Computed values

rev-vdW-DF2//r2SCAN+rVV10 run on fluorinated α-Al₂O₃ (0001) surface with an F coverage of 10.2 nm⁻², reaction AlI2* + F* → Al vacancy + AlFI2(g) at a top Al atom (originally bonded to 3 F and 3 O), surface: rebuilt, cell area: 1.37 nm² (remark: not checked against measurements; a state may be metastable; the starting site has a lower form; the surface has many rebuilt forms, and lower ones may exist) finished: ΔE_des of the etch product = 4.06 eV
rev-vdW-DF2//r2SCAN+rVV10 run on α-AlF₃, (112̄0) surface, reaction AlCl2* + F* → Al vacancy + AlFCl2(g) at a top Al atom (originally bonded to 5 F), in-plane supercell area: 1.39 nm2 (remark: not checked against measurements; a state may be metastable) finished: ΔE_des of the etch product = 2.95 eV
r2SCAN+rVV10 run on β-ZrF4(-111), reaction Zr(C2H5)* + 3 F* → Zr vacancy + ZrF3(C2H5)(g) at a top Zr atom (originally bonded to 6 F), 1.80 nm² cell (remark: not checked against measurements) finished: ΔE_des of the etch product = 2.82 eV
RPBE//r2SCAN+rVV10 run on amorphous HfO₂ with 6.7 F/nm², reaction Hf(py)2* + 4 F* → Hf vacancy + HfF4(py)2(g) (py = pyridine) at a top Hf atom (originally bonded to 5 F and 1 O), in-plane supercell area: 1.19 nm2 (remark: not checked against measurements; a state may be metastable; one patch of a glass that a learned potential made; the surface is metastable, as it has a lower form) finished: ΔE_des of the etch product = 0.98 eV
ωB97M-V//r2SCAN+rVV10 run on fluorine-terminated m-HfO₂(1̄11) with a F surface density of 18.3 nm⁻², reaction HfH2* + 2 F* → Hf vacancy + HfH2F2(g) at a top Hf atom (originally bonded to already come out onto the surface, 6.3 Å from its site, and has 6 F), surface: rebuilt, cell area: 1.31 nm² (remark: not checked against measurements; the surface has many rebuilt forms, and lower ones may exist; the surface is metastable, as it has a lower form) finished: ΔE_des of the etch product = 2.78 eV
rev-vdW-DF2//r2SCAN+rVV10 run on fluorinated wurtzite ZnO(10-10), with 11.9 F per nm², reaction Zn(PEt3)* + 2 F* → Zn vacancy + ZnF2(PEt3)(g) at a top Zn atom (originally bonded to 4 F and 1 O), 1.34 nm² cell (remark: not checked against measurements; a state may be metastable; the surface is metastable, as it has a lower form) finished: ΔE_des of the etch product = 2.55 eV
ωB97M-V//r2SCAN+rVV10 run on MgF2(110), reaction Mg(hfac)2* → Mg vacancy + Mg(hfac)2(g) at a top Mg atom (originally bonded to 5 F), 1.58 nm² cell (remark: not checked against measurements; a state may be metastable) finished: ΔE_des of the etch product = 4.32 eV
r2SCAN+rVV10 run on Cu(111) slab with an adatom, reaction Cu(acac)* → Cu(acac)(g) at the added Cu atom (originally bonded to 3 Cu), in-plane supercell area: 1.37 nm2 (remark: not checked against measurements) finished: ΔE_des of the etch product = 2.76 eV
RPBE//r2SCAN+rVV10 run on HfF₄ in the amorphous phase, reaction Hf(acac)3* + F* → Hf vacancy + HfF(acac)3(g) at a top Hf atom (originally bonded to 6 F), in-plane supercell area: 1.39 nm2 (remark: not checked against measurements; a state may be metastable; crowded by its periodic images; includes a rearrangement of the surface; one site of one small amorphous model) finished: ΔE_des of the etch product = -0.93 eV
r2SCAN+rVV10 run on HfF₄(100) + 1 HfF₄ unit, reaction Hf(hfac)3* + F* → HfF(hfac)3(g) at the added Hf atom (originally bonded to 6 F), in-plane supercell area: 1.52 nm2 (remark: not checked against measurements; a state may be metastable; crowded by its periodic images) finished: ΔE_des of the etch product = 2.51 eV
HSE06-D3(BJ)//r2SCAN+rVV10 run on fluorinated bixbyite In2O3(111), with 3.4 F per nm², reaction InH3* → In vacancy + InH3(g) at a top In atom (originally bonded to 3 O and 3 F), 1.78 nm² cell (remark: not checked against measurements; a state may be metastable) finished: ΔE_des of the etch product = 2.84 eV
ωB97M-V//r2SCAN+rVV10 run on NiCl₂ (101̄4), reaction Ni(HCOO)2* → Ni vacancy + Ni(HCOO)2(g) at a top Ni atom (originally bonded to 5 Cl), in-plane supercell area: 1.44 nm2 (remark: not checked against measurements; another spin state is close in energy) finished: ΔE_des of the etch product = 3.12 eV
r2SCAN+rVV10 run on MnCl₂ (101̄4), reaction Mn(acac)* + Cl* → Mn vacancy + MnCl(acac)(g) at a top Mn atom (originally bonded to 5 Cl), in-plane supercell area: 1.58 nm2 (remark: not checked against measurements) finished: ΔE_des of the etch product = 2.48 eV
r2SCAN+rVV10 run on GaF₃ in the amorphous phase, reaction Ga(acac)2* + F* → Ga vacancy + GaF(acac)2(g) at a top Ga atom (originally bonded to 5 F), in-plane supercell area: 1.39 nm2 (remark: not checked against measurements; a state may be metastable; one site of one small amorphous model) finished: ΔE_des of the etch product = 3.26 eV